Computed values

We ran ωB97M-V//ωB97X-D3(BJ) on gaseous ZrMeF⁻ (doublet, anion of: fluoro(methyl)zirconium) and found that its electronic energy difference E(quartet) − E(doublet) is 0.45 eV.
When gaseous IrF2Cl⁻ (doublet, anion of: chlorodifluoroiridium) is calculated with ωB97M-V//ωB97X-D3(BJ) (remark: a ground state's spin is unsure), the electronic energy difference E(quartet) − E(doublet) is 0.07 eV.
We ran B2GP-PLYP-D3(BJ)//ωB97X-D3(BJ) on gaseous Ir(OMe)2 (name: dimethoxoiridium) (remark: a ground state's spin is unsure) and found that its electronic energy difference E(quartet) − E(doublet) is 0.30 eV.
We ran r2SCAN-D4//ωB97X-D3(BJ) on gaseous MoOCl(OEt)⁻ (doublet, anion of: chloro(ethoxo)oxomolybdenum) and found that its electronic energy difference E(quartet) − E(doublet) is 0.15 eV.
When gaseous WCpH⁻ (doublet, anion of: (cyclopentadienyl)hydridotungsten) is calculated with ωB97M-V//ωB97X-D3(BJ), the electronic energy difference E(quartet) − E(doublet) is 0.28 eV.
We ran ωB97M-V//ωB97X-D3(BJ) on gaseous WSCl2⁻ (doublet, anion of: dichlorosulfidotungsten) (remark: a ground state's spin is unsure) and found that its electronic energy difference E(quartet) − E(doublet) is 0.01 eV.
We ran ωB97M-V//ωB97X-D3(BJ) on gaseous TaOBr⁻ (doublet, anion of: bromooxotantalum) and found that its electronic energy difference E(quartet) − E(doublet) is 0.38 eV.
When gaseous Ru(iPrCp) (name: (isopropylcyclopentadienyl)ruthenium) is calculated with B2GP-PLYP-D3(BJ)//ωB97X-D3(BJ), the electronic energy difference E(quartet) − E(doublet) is 0.52 eV.
We ran PBE0-D3(BJ)//ωB97X-D3(BJ) on gaseous Ru(CO)⁻ (doublet, anion of: carbonylruthenium) and found that its electronic energy difference E(quartet) − E(doublet) is 0.40 eV.
We ran ωB97M-V//ωB97X-D3(BJ) on gaseous RuH2F2⁻ (doublet, anion of: difluorodihydridoruthenium) and found that its electronic energy difference E(quartet) − E(doublet) is 0.34 eV.
When gaseous IrCl3⁺ (doublet, cation of: iridium trichloride) is calculated with PBE0-D3(BJ)//ωB97X-D3(BJ) (remark: a ground state's spin is unsure), the electronic energy difference E(quartet) − E(doublet) is 0.02 eV.
We ran r2SCAN-D4//ωB97X-D3(BJ) on gaseous Fe(CO)3(SMe2)⁺ (doublet, cation of: tricarbonyl(dimethyl sulfide)iron) (remark: a ground state's spin is unsure) and found that its electronic energy difference E(quartet) − E(doublet) is 0.41 eV.